DFT results

When the gas-phase adduct of In(CH3)3 with HCOOH preceding protonolysis to In(HCOO)(CH3)2 and CH4 (multiplicity: singlet) is calculated with PW6B95-D3(BJ)//ωB97X-D3(BJ) (remark: not checked against measurements), the enthalpy at 298 K relative to the separated reactants is -42.4 kJ/mol.
We ran HSE on tetragonal (P42/nmc) HfO2 with Si on 12.5% of the cation sites, with the dopants filling adjacent cation planes in turn, normal to the polar phase's b axis (stress-free, Hf28Si4O64 cell) (remark: not checked against measurements) and found that its computed band gap (counting any defect levels) is 5.98 eV.
We ran r²SCAN on hexagonal tantalum(III) nitride (TaN) in P-6m2, no. 187 (WC-type, uniaxial tension along [10-11], other stress components relaxed) (remark: this method missed its lab check) and found that its ideal tensile strength (first peak of the true stress) is 38.8 GPa and its ratio of the ideal strength to the Young's modulus is 0.066.
We ran r²SCAN + T-matrix and Boltzmann transport on a Si(B) center in cubic boron monoarsenide in F-43m, no. 216 (q = +1, defect density 1×10²⁰ cm⁻³, without phonon-carrier scattering) (remark: this method missed its lab check on dopants that give free carriers) and found that its mean phonon-defect scattering rate (1.5 THz) is 0.047 ns⁻¹, its mean phonon-defect scattering rate (2 THz) is 0.17 ns⁻¹, its mean phonon-defect scattering rate (3 THz) is 1.4 ns⁻¹, its mean phonon-defect scattering rate (4 THz) is 18 ns⁻¹, its mean phonon-defect scattering rate (6 THz) is 40 ns⁻¹ and its mean phonon-defect scattering rate (8 THz) is 13 ns⁻¹.
We ran binary-encounter-Bethe (BEB) theory on Hartree-Fock orbitals with an ωB97M-V threshold on gaseous Cr(CO)6 (name: hexacarbonylchromium) (remark: not checked against measurements; its ionization threshold is unsure; Hartree-Fock's electronic state may differ from DFT's) and found that its total electron-impact ionization cross section at 10 eV is 0.500 Å², its total electron-impact ionization cross section at 12 eV is 1.08 Å², its total electron-impact ionization cross section at 15 eV is 1.82 Å², its total electron-impact ionization cross section at 20 eV is 3.90 Å², its total electron-impact ionization cross section at 30 eV is 9.62 Å² and its total electron-impact ionization cross section at 50 eV is 15.6 Å².
We ran r²SCAN on migration of the copper vacancy in fcc copper (path: a nearest-neighbour hop) and found that its migration barrier is 0.80 eV.
When tetragonal (P42/nmc) ZrO2 with Si on 3.12% of the cation sites (stress-free, one quasi-random Zr31SiO64 cell) is calculated with r²SCAN+rVV10 (remark: this method missed its lab check), the energy relative to the polar Pca21 phase is -19.8 meV per formula unit.
We ran rev-vdW-DF2 on CH3CC_ads → CH2CC_ads + H_ads on silicon-terminated NbSi2(10-12) (remark: not checked against measurements) and found that its reaction energy (each species adsorbed separately) is 0.23 eV.
We ran rev-vdW-DF2 on the band of the O-H stretch of OH bonded to Ru and Si (one mode per cell) at the reacting site after the step O-H* + Ru(EtCp)(dmpd) → O-Ru(EtCp)* + Hdmpd (dmpd = 2,4-dimethylpentadienyl) on hydroxylated α-cristobalite SiO2(101) (single silanols, 4.9 OH/nm²) (computational cell 1.6 nm² in area) (remark: such values missed their lab check in r2SCAN+rVV10; the product may have lower forms) and found that its harmonic wavenumber is 3670 cm-1.
We ran r²SCAN ΔSCF on r²SCAN+rVV10 geometries on a Cl atom (bonded to Mo) of intact adsorbed MoCl5 on bare Ru(0001) (coverage 0.99 per nm²) (remark: not checked against measurements) and found that its initial-state part of the Cl 2p3/2 shift (relative to Cl bonded to H in gaseous HCl, after adding the adsorbate-free surface's work function) is -1.16 eV.
When the etch step (*N)2Si(OH)2 + H2O(g) → (*N)Si(OH)3 + *NH (H2O breaking the Si-N back bond; once the site has reacted with 1 H2O) on non-crystalline Si3N4 with surface concentrations [NH2] = 4.3 nm⁻² and [NH] = 4.3 nm⁻² (at the silicon atom that originally has 1.63 and 1.66 Å Si-O bonds and 1.75 and 1.79 Å Si-N bonds, losing the 1.75 Å bond, 1.16 nm² per cell) is calculated with r²SCAN+rVV10 (remark: its edge-sharing tetrahedra may be unusually reactive; one patch of a glass that a learned potential made; one site of one small amorphous model; the surface is metastable, as it has a lower form), the change in the cell's outward dipole (with the products adsorbed, from the surface before the step) is -0.11 e Å.
We ran HISS on O vacancy with added N near the amorphous Al2O3/amorphous InGaZn4O7 interface (at a depth of 0.2 Å in amorphous InGaZn4O7 from interface 2) (remark: one site in one model; a lower structure may be missing; not checked against measurements) and found that its binding energy (positive if bound) relative to a free N atom (charge +2 before and after) is 2.75 eV.
When an O vacancy in amorphous InGaZnO4 (cooled at 270 K/ps) (Fermi level at the conduction band minimum, against ½O2) is calculated with HSE (remark: a learned potential made the glass; not checked against measurements), the standard deviation over sites of the formation energy (charge +2) is 0.73 eV.
We ran DFT-LDA on wurtzite Ga0.75Sc0.25N with Al on 16.7% of the cation sites (stress-free, one quasi-random Ga28Sc12Al8N48 cell) (remark: not checked against measurements) and found that its electromechanical coupling kt² is 9.5 %.
When polar orthorhombic (Pca2_1) Hf0.5Zr0.5O2, Si on 6.25% of cation sites, uncompensated O vacancies on 1.56% of O sites (no applied stress, random alloy modelled by one Hf15Zr15Si2O63 SQS, single-domain, axis convention: 1 the longest axis, 3 parallel to P on the fluorite-referenced branch) is calculated with r²SCAN+rVV10 (remark: not checked against measurements), the piezoelectric constant d33,f of a clamped film (along c) is -4.74 pm/V.
We ran scalar-relativistic Hartree-Fock on an isolated pair of neutral B and Co atoms (lowest electronic state found, relative to the separate atoms) (remark: not checked against measurements) and found that its interaction energy (0.35 Å apart) is 772.2 eV, its interaction energy (0.4 Å apart) is 551.9 eV, its interaction energy (0.45 Å apart) is 404.5 eV, its interaction energy (0.5 Å apart) is 298.8 eV, its interaction energy (0.6 Å apart) is 163.8 eV and its interaction energy (0.7 Å apart) is 91.20 eV.
When the Ar–Sr pair (neutral atoms, isolated) (lowest electronic state found, relative to the separated-atom limit) is calculated with scalar-relativistic ωB97M-V (remark: not checked against measurements), the interaction energy (3.25 Å apart) is 0.178 eV, the interaction energy (3.5 Å apart) is 0.101 eV, the interaction energy (3.75 Å apart) is 0.050 eV and the interaction energy (4 Å apart) is 0.019 eV.
When the mean line of the regular As atoms inside the In0.5Ga0.5As in a stack of fully strained In0.5Al0.5As on (001) In0.5Ga0.5As is calculated with r²SCAN ΔSCF on HSE06 geometries (remark: one small model of the interface; the alloy is an ordered stand-in), the difference of the As 3d binding energy from that of gaseous AsH3 (the solid's counted from the valence band maximum of In0.5Ga0.5As, and the gas's from the vacuum level) is -8.39 eV.
When RhCl(PF3)2 adsorbed on Rh(111) precovered with 6.4 Cl per nm² (1.57 nm² cell) is calculated with r²SCAN+rVV10//rev-vdW-DF2 (remark: the same calculation in rev-vdW-DF2 missed its lab check on clean surfaces; it may split as it lands; the slab's lower magnetic state isn't used), the change in adsorption energy from the clean surface (positive if weaker) is 1.72 eV.
We ran r²SCAN on HSE06 geometries on the P(Si)-C(i) complex in 4H-carborundum (4H polytype, charge 0, spin 1/2, on the hexagonal site of Si, about Cs symmetry, nucleus: P with 4 C at 1.67 to 1.82 Å, part of the defect, 1.67 Å from the atom with the most spin) and found that its net spin on the atom (in its Voronoi cell) is 0.035 electrons.
We ran binary-encounter-Bethe (BEB) theory on Hartree-Fock orbitals with an ωB97M-V threshold on gaseous MgCl(OEt) (name: chloro(ethoxo)magnesium) (remark: not checked against measurements) and found that its peak total electron-impact ionization cross section is 13.0 Å² and its electron energy at the peak of the ionization cross section is 72 eV.
When a B(O) center in rock salt magnesium monoxide (defect charge +3, off-center B resembling an interstitial next to a vacancy, scattering by free carriers excluded, 1e20 defects per cm³) is calculated with HSE06 (partly with r²SCAN force constants) + T-matrix and Boltzmann transport (remark: the same calculation in r2SCAN missed its lab check on dopants that give free carriers; the defect's scattering is probably a little low), the reduction of the lattice thermal conductivity at 300 K is 36 % and the added thermal resistivity at 300 K is 10 m K/kW.
When Ta in place of Hf paired with N in place of O at the 180° domain wall on (010) in polar orthorhombic (Pca21) HfO2 (same tetragonal distortion in both domains, no polar-layer offset, q = 0, complex at nonpolar parent coordinates (0, 0, 0) and (0.25, -0.25, 0.25), 3-coordinate O site, 53 Å² of DW per complex, DW motion without O leaving its cation tetrahedron) is calculated with r²SCAN on r²SCAN+rVV10 geometries (remark: not checked against measurements), the barrier for the wall to step through the defect (easier direction) is 0.075 eV, the barrier for the wall to step through the defect (harder direction) is 0.279 eV, the highest overall climb for the wall to pass the defect (easier direction) is 0.384 eV, the highest overall climb for the wall to pass the defect (harder direction) is 0.859 eV and the barrier for the same area of wall without the defect is 0.282 eV.
We ran DLPNO-CCSD(T)/CBS//B3LYP-D4 plus ωB97M-V/SMD solvation on Si–Si bond cleavage in the silicon cluster model SiH3-SiH3 by NH3 in water (adduct-free direct pathway, 1 M etchant, 3 added explicit waters) (remark: this method missed its lab check; no saddle was found, so a constrained structure stands in for it) and found that its Gibbs energy of the first transition state relative to the separated reactants (Si-N forms and Si-Si breaks, 25 °C) is 147.8 kJ/mol.
When wurtzite AlN with Zn on 12.5% of the cation sites and Ge on 12.5% of the cation sites (stress-free, one quasi-random Al36Zn6Ge6N48 cell, single domain) is calculated with r²SCAN+rVV10, the clamped-ion piezoelectric constant e33 is -0.55 C/m², the internal-strain part of the piezoelectric constant e33 is 1.77 C/m² and the clamped-ion elastic constant C33 is 472 GPa.
We ran HSE06 on r²SCAN geometries on an excess K atom in non-crystalline Na2Si2O5 (q = +1, mean over supercells) (remark: not checked against measurements; a learned potential made the glass) and found that its barrier to migrate 10 Å from its lowest site is 1.08 eV.
When the elementary step AlH2(N(CH3)3)* → AlH(N(CH3)3)* + H* over the Al/Sc-terminated Al3Sc(111) slab is calculated with harmonic transition-state theory on optB88-vdW//rev-vdW-DF2 (remark: the same calculation in rev-vdW-DF2 missed its lab check on barriers), the log10 of the forward rate constant in s⁻¹ (200 °C) is 8.8, the log10 of the forward rate constant in s⁻¹ (300 °C) is 9.5, the log10 of the forward rate constant in s⁻¹ (400 °C) is 10.0 and the log10 of the backward rate constant in s⁻¹ (300 °C, per site at unit coverages) is 9.6.
When the γ-line for a rigid shift of 1/3[1-100] on the (0001) plane of hexagonal hafnium metal (Hf) in P6_3/mmc, no. 194 (2% in-plane biaxial compression) is calculated with PBEsol on r²SCAN geometries (remark: not checked against measurements), the unstable stacking fault energy (relaxed only along the normal) is 400 mJ/m² and the fault energy after the whole slip (relaxed only along the normal) is 311 mJ/m².
We ran ωB97M-V//ωB97X-D3(BJ) on the gas-phase ligand exchange Pt(MeCp)(CH3)3 + Al(CH3)2Cl → Pt(MeCp)(CH3)2Cl + Al(CH3)3 (remark: not checked against measurements) and found that its transition-state enthalpy at 298 K (relative to the separated reactants, singlet path, step 2 of 2) is 80.6 kJ/mol.
When a Ga atom (bonded to 5 O at 1.88 to 2.04 Å) in amorphous In-Ga-Zn oxide (In:Ga:Zn = 2:1:2) (defect-free, quenched sample 1) is calculated with HSE06 on r²SCAN geometries (remark: such values missed their lab check; a learned potential made the glass), the quadrupole coupling C_Q of ⁷¹Ga is 14.0 MHz.
When dissociative ionization of gaseous GaH2(AsH3) to GaH2⁺ + AsH3 + 2e⁻ by electron impact is calculated with CCSD(T)//ωB97X-D3(BJ) (remark: not checked against measurements), the thermochemical threshold energy at 0 K is 7.34 eV.
We ran RPBE//rev-vdW-DF2 on NH2* dissociation to NH* + H* over the hexagonal MoSi2(10-11) surface with Si termination and found that its activation barrier from the adsorbed reactant is 1.44 eV.